formula  case  theory  remark  solute segregation energy to the lowest-energy site from a substitutional site in bulk Ir (negative if bound) [eV]
Zn at the Σ11 (113)[11̄0] symmetric tilt grain boundary of fcc Ir  area per solute atom of 0.86 nm²  RPBE  the same calculation in r2SCAN missed its lab check  -0.23